First-principles data

r2SCAN meta-GGA run on InGeI2Br (space group Cm) finished: mean electron mass = 0.44 m_e
HSE06 hybrid DFT run on Sr2IrRuFe2Si4 (space group C222) finished: net moment = 0.4 μB/atom
DFT (PBEsol) run on Na2OsZnC6N6 (space group Fm-3m) finished: energy of formation = 0.0 eV/atom
DFT-LDA run on ordered Mo3Sn0.5Ge0.5 (space group Pm-3) finished: bulk modulus = 254 GPa
HSEsol+SOC run on ZnGePAs (space group Cc) finished: volume = 21 Å³/atom
DFT-LDA run on chalcopyrite CuAlS2 (space group I-42d) finished: highest zone-centre vibration of the computed cell = 445.2 cm⁻¹
r2SCAN meta-GGA run on La5AuS8 (space group I-4) (remark: without LO-TO splitting) finished: top optical phonon = 288 cm-1
HSE06 hybrid DFT run on NbMoSi4C6 (space group P3m1) finished: net moment = 0.1 μB/atom